mBJ predicts that HfSnSi₂O₈ [#119] has a reciprocal of the direction-averaged inverse hole effective mass of 2.829 m₀.